DFT results

DFT (r2SCAN) predicts that BaPF7 in P-1 has a F rms displacement from equilibrium along a, ⟨u_a²⟩^(1/2), at 298 K of 0.152 Å, an rms vibrational amplitude of F in the b direction at 298 K of 0.149 Å and a u_rms,∥c(F, 298 K) of 0.158 Å.